DFT results

When the complex formed by a Sc substitutional on Si and an interstitial H atom in 4H-silicon carbide (on the quasi-cubic site of Si, net spin 1 μB at charge -1 and 0 μB at charge -2, in a metastable form at charge -1) is calculated with HISS (remark: one charge is never the lowest (negative U)), the mass-weighted displacement ΔQ between charge states -1 and -2 is 1.60 amu^½ Å and the largest atomic displacement between the -1 and -2 charge states is 0.40 Å.
We ran ωB97M-V//ωB97X-D3(BJ) on the gas-phase dissociation Mg(EtCp)(OH)⁺ → Mg(OH)⁺ + EtCp (remark: not checked against measurements) and found that its dissociation energy (T = 0 K) is 2.71 eV.
We ran BEEF-vdW on rescaled rev-vdW-DF2 geometries on subsurface interstitial N under the Al-terminated γ-TiAl(110) surface (indices of the four-atom cell, 1.5 N atoms/nm², most stable site up to 2.15 Å deep) (remark: the same calculation in rev-vdW-DF2 missed its lab check on pure metals) and found that its solution energy of nitrogen with respect to gaseous NH3 less 3/2 H2 (exothermic negative) is -1.15 eV and its energy referenced to nitrogen adsorbed on the surface is -0.12 eV.
When the ligand transfer F* + Sn(acac)2 → acac* + SnF(acac), which hands acac to a top Sn atom (originally bonded to 5 O and 1 F) on rutile SnO2(110) fluorinated to a coverage of 9.3 F atoms/nm² (1.29 nm² cell) is calculated with r²SCAN+rVV10 (remark: not checked against measurements; sensitive to the slab's thickness), the overall reaction energy, separated reactants to separated products is -0.18 eV, the reaction energy before product desorption, relative to the separated reactants is -1.39 eV and the E_des(product) is 1.20 eV.
When one impact of a neutral 25 eV Ar atom on SiO2(101) (α-cristobalite), 4.9 nm⁻² single silanols + 2.5 nm⁻² added HCl (incident along the normal, on a line that passes 1.64 Å from O 0.3 Å below the top and 1.97 Å from H at the top, slab at 0 K, at the moment of the greatest force on the projectile) is calculated with PBEsol on r²SCAN geometries (remark: not checked against measurements; one trajectory, not a mean), the PE vs. resting slab + distant projectile is 12.79 eV.
When ScN (Fm-3m) (in tension along [100], other stresses relaxed) is calculated with r2SCAN meta-GGA, the energy relative to the unstrained structure at 1% tensile strain is 1.2 meV per atom and the energy relative to the unstrained structure at 2.5% tensile strain is 7.3 meV per atom.
When the aqueous-phase oxidation of In(OH)2(H2O)-PH2 (a model cluster for InP) with Cl2 at the In-P bond (3 further explicit waters, etchant at 1 mol/L, multistep oxidation) is calculated with ωB97M-V/SMD//B3LYP-D4 (remark: this method missed its lab check; the change with temperature is unreliable; a lower path may exist; the metal has fewer neighbors than in many solids, so may react far more easily than its film; the metal may hold too few waters; ωB97M-V's barriers on metals are below measured ones), the Δ‡G at 80 °C (greatest increase from the reactants or any preceding local minimum) is 8.1 kJ mol⁻¹ and the log10 of the pseudo-first-order Eyring rate constant per bond in s⁻¹ at 80 °C and 1 mol/L etchant is 11.7.
We ran r²SCAN+rVV10 on the ligand transfer Cl* + Hhfac → hfac* + HCl, which hands hfac to a top La atom (originally bonded to 8 Cl) on LaCl3 surface with (10-10) orientation (1.96 nm² cell) (remark: this method missed its lab check on barriers) and found that its activation energy Ea, referenced to the adsorbed state is 0.62 eV, its ETS relative to the separated reactants is -0.35 eV, its transition-state energy relative to the adsorbed products is 0.08 eV and its maximum energy climb along the path through desorption, from any state to a later one is 0.78 eV.